First-principles data

tetragonal LaIrAl6 (P4/mmm, no. 123), neutral Al self-interstitial (Al(i)), supercell of 32 atoms by DFT-LDA => N(E) within ~0.4 eV of E_F 0.336 states/eV per atom